- CaSn2O3 (space group Pnma, #62), nanosheet, 2L: DFT-LDA cleavage energy 0.31 J/m²
- BeCN2, (100)-oriented film, ≈9-Å-thick layer with the outermost C substituted by Si, indices in the ordered crystal's lattice basis: WC calculated smallest direct gap 0.561 eV
- Mg6In2N (space group Fm-3m, #225), neutral In monovacancy, 72-site supercell: HISS density of states within about 0.4 eV of the Fermi level 0.328 states/eV per atom
- tetragonal spinel GeCu2O4, Ni at the Cu position, on 1 of 8 sublattice sites: HSE06 hybrid DFT (remark: not the ground state) lattice constant a 5.609 Å, lattice constant c 9.393 Å, mean distance from the doped site to its 4 nearest neighbours 2.001 Å, change in volume per atom -3.384 %
- InAl2P2Sb (space group P3m1, #156), (11-20) facet, 8.1 Å thick layer: r2SCAN meta-GGA mean distance to the nearest neighbour 2.440 Å, distance between the film's outermost nuclei 7.699 Å, shortest distance between two atoms 2.318 Å
- Ta4Mo3 (space group P6/mmm, #191): OFR2 density of states within about 0.4 eV of the Fermi level 0.823 states/eV per atom
- K2CdSiTe4 (space group I-42m, #121), (100) facet, 8.5 Å thick layer: DFT (PBEsol) surface energy 0.21 J/m²
- Pt2NiCu9 (space group P-3m1, #164), (0001) facet, 6.3 Å thick layer: r2SCAN meta-GGA (remark: doubtful) work function 5.01 eV
- BiSBr (space group P21/m), sheet, 2 layers: TASK electron affinity 4.21 eV
- Ag4Zn4AlGa3Te12 (space group P1): HSE06 hybrid DFT energy of mixing from AgZnGaTe3 and AgZnAlTe3 in the Cm structure 0.092 meV/atom
- HgBiAs (space group P3m1, #156): r2SCAN meta-GGA density of states within about 0.2 eV of the Fermi level 0.215 states/eV per atom, mean Fermi velocity 7.041 10⁵ m/s
- Ca3Ag3Ga (space group P-1, #2), Cd at the Ga position, on 1 of 4 sublattice sites: HSE06 hybrid DFT substitution energy 0.26 eV